Calculated properties

Sn$_{2}$Ag$_{2}$Sr$_{2}$Ba (space group R$\bar{3}$m) by r2SCAN (remark: metallic, and in good metals electrons carry most of the heat) → ratio of bulk modulus to shear modulus 1.51, speed of sound (longitudinal) 3.28 km/s, transverse wave speed c$_{T}$ 1.94 km/s, mean sound velocity v$_{m}$ 2.15 km/s, Debye temperature 200 K, minimum lattice thermal conductivity κ$_{min}$ 0.39 W/m·K
HgAs$_{2}$ (space group P$\bar{3}$m1) by r2SCAN+rVV10 → ratio of bulk modulus to shear modulus 2.27, speed of sound (longitudinal) 2.44 km/s, transverse wave speed c$_{T}$ 1.29 km/s, mean sound velocity v$_{m}$ 1.44 km/s, Debye temperature 143 K, minimum lattice thermal conductivity κ$_{min}$ 0.31 W/m·K
MoIr5 (space group Cmmm) by r2SCAN (remark: metallic, and in good metals electrons carry most of the heat) → ratio of bulk modulus to shear modulus 1.63, speed of sound (longitudinal) 5.68 km/s, transverse wave speed c$_{T}$ 3.30 km/s, mean sound velocity v$_{m}$ 3.66 km/s, Debye temperature 448 K, minimum lattice thermal conductivity κ$_{min}$ 1.2 W/m·K
InRu$_{2}$Si (space group P4/mmm) by r2SCAN (remark: metallic, and in good metals electrons carry most of the heat) → ratio of bulk modulus to shear modulus 2.36, speed of sound (longitudinal) 5.80 km/s, transverse wave speed c$_{T}$ 3.02 km/s, mean sound velocity v$_{m}$ 3.38 km/s, Debye temperature 413 K, minimum lattice thermal conductivity κ$_{min}$ 1.1 W/m·K
Bi$_{3}$Sr$_{2}$Ba$_{3}$ (space group P6$_{3}$/mcm) by r2SCAN+rVV10 → ratio of bulk modulus to shear modulus 1.48, speed of sound (longitudinal) 2.97 km/s, transverse wave speed c$_{T}$ 1.77 km/s, mean sound velocity v$_{m}$ 1.96 km/s, Debye temperature 168 K, minimum lattice thermal conductivity κ$_{min}$ 0.30 W/m·K
IrRhTi$_{2}$ (space group P4/mmm) by r2SCAN (remark: metallic, and in good metals electrons carry most of the heat) → ratio of bulk modulus to shear modulus 3.04, speed of sound (longitudinal) 5.44 km/s, transverse wave speed c$_{T}$ 2.60 km/s, mean sound velocity v$_{m}$ 2.93 km/s, Debye temperature 355 K, minimum lattice thermal conductivity κ$_{min}$ 0.98 W/m·K
Cr3Ti3Nb2O16 (space group P1) by r2SCAN+U → ratio of bulk modulus to shear modulus 1.96, speed of sound (longitudinal) 6.76 km/s, transverse wave speed c$_{T}$ 3.72 km/s, mean sound velocity v$_{m}$ 4.15 km/s, Debye temperature 546 K, minimum lattice thermal conductivity κ$_{min}$ 1.5 W/m·K
SnMg$_{14}$Sb (space group P$\bar{6}$m2) by r2SCAN (remark: metallic, and in good metals electrons carry most of the heat) → ratio of bulk modulus to shear modulus 2.21, speed of sound (longitudinal) 5.09 km/s, transverse wave speed c$_{T}$ 2.70 km/s, mean sound velocity v$_{m}$ 3.02 km/s, Debye temperature 318 K, minimum lattice thermal conductivity κ$_{min}$ 0.73 W/m·K